DFT results

Q: What does HSE06 hybrid DFT give for the potassium tantalum selenide KTaSe2 [P63/mmc, no. 194]?
A: The calculated energy gap is 1.11 eV.